{"formula": "Hg3(BO3)2", "sg": "R-3c", "xc": "r2SCANh", "heat of formation [eV atom⁻¹]": -1.4}
{"formula": "AlOF", "sg": "Pmmn", "xc": "HSE06+D3", "heat of formation [eV atom⁻¹]": -3.4}